First-principles data

Formula, Case, Functional, Remark, Result
amorphous InGaZnO4 with an OH coverage of 6.9 nm⁻², "etch step *In + *OH + HF(g) + NH3(g) → *In-F + H2O(g) + NH3(g) (HF turning OH into H2O, with NH3 as the proton's relay, with its F going to In), 1.16 nm² cell", RPBE//r²SCAN+rVV10, "not checked against measurements; a better way to the gas may need less; one patch of a glass that a learned potential made; other bonds change too; the surface is metastable, as it has a lower form", energy change on desorption of both gaseous products 0.60 eV
aqueous-phase reaction between CH3C(O)OOH and SiH2(GeH3)2 forming CH3COOH and SiH(OH)(GeH3)2, "undissociated molecules at 1 mol/L in pure water, no explicit solvent", r²SCAN-D4/SMD//B3LYP-D4, checked against only a few measurements, change in Gibbs energy on reaction at 25 °C -392.0 kJ mol⁻¹
amorphous indium zinc oxide with an atomic In:Zn ratio of 2:1, nearest metal to an H on metal at interstitial H (charge -1), HSE06 ΔSCF on r²SCAN geometries, "not checked against measurements; a learned potential made the glass; without the cell's charged background, about 0.2 eV higher per unit of positive charge; some sites aren't minima in HSE06; most sites probably have a lower form", "ΔEB(In 3d) relative to the In average in the defect-free film (mean of 4 sites where the atom is In) 0.00 eV; lowest shift in In 3d core-electron binding energy (ΔCEBE) among 4 indium sites, measured from the indium mean in the defect-free film -0.18 eV; ΔBE(In 3d) relative to the In mean in the defect-free film (max of 4 In sites) 0.28 eV"
"HfO2:Y (monoclinic P21/c, Y = 6.25% of cations, compensating V_O = 1.56% of O sites, adjacent cation planes ⊥ polar-phase b filled sequentially with Y)", "stress-free, Hf30Y2O63 cell", LDA, not checked against measurements, ΔE vs. Pca2_1 -41.4 meV per formula unit
one W atom on free-standing monolayer 1H-WS2 with one W vacancy, "where it lands, in a periodic sheet of 80 atoms", r²SCAN+rVV10, -, ε_HOMO relative to E_vac on the atom's side -5.95 eV; energy of the lowest unoccupied state referenced to the atom-side vacuum level -3.98 eV
(O2)_i in amorphous In–Ga–Zn–O (In:Ga:Zn = 2:1:2), mean over sites beside voids, HSE06, "a learned potential made the glass; not checked against measurements, and a related check on crystals missed", U_eff 0.30 eV
the gas-phase reaction Ta(NtBu)(NMe2)3 + H2 → Ta(NtBu)H(NMe2)2 + HNMe2, -, PBE0-D3(BJ), not checked against measurements, "Δ‡H (one step, 298 K, from separated reactants) 95.4 kJ mol⁻¹; entropy of activation at 298 K and 1 bar (elementary step, from separated reactants) -110 J/(mol K)"
Ru(CO) adsorbed on N-precovered Ru(0001) with 3.9 N atoms per nm², 1.02 nm² cell, rev-vdW-DF2, this method missed its lab check on clean surfaces; the search may have missed a lower arrangement of the layer, "E_form using solid Ru and CH4, H2O and H2 gases as references 2.66 eV; adsorption energy relative to that on the clean surface (positive = destabilized) 0.41 eV"
Ta substituting for Li at a (11-20)-oriented 180° domain wall in R3c LiNbO3, "the Y wall, charge +4, defect at (0.25, 0.25, 0.25) of the non-polar parent's rhombohedral cell, one defect per 82 Å² of wall", LDA on r²SCAN+rVV10 geometries, "not checked against measurements; a well on the path isn't counted; uncorrected for its images' field, which can attract the wall", "domain-wall step barrier through the defect, easier direction 1.201 eV; harder-direction activation barrier for a domain-wall step across the defect 1.211 eV; overall DW propagation barrier across the defect site (easier direction) 1.248 eV; overall migration barrier of the domain wall past the defect in the harder direction 1.311 eV"
the gas-phase reaction Si(SiCl3)(OMe)3 → Si(OMe)3 + SiCl3, -, r²SCAN-D4//PBE0-D3(BJ), -, reaction enthalpy for bond cleavage at 298 K 315.1 kJ mol⁻¹
Mo_Co defect 4.3 Å beneath the Co/Si-terminated (100) surface of CoSi, -, BEEF-vdW on rescaled rev-vdW-DF2 geometries, the same calculation in rev-vdW-DF2 missed its lab check on pure metals; the clean slab may be magnetic, substitution energy of Mo for Co relative to solid Mo and ferromagnetic bulk Co 1.81 eV
"reaction SbHCl2⁺(g, rearranged) → SbHCl⁺(g) + Cl(g)", -, ωB97M-V//ωB97X-D3(BJ), not checked against measurements, ΔE_diss(0 K) 2.67 eV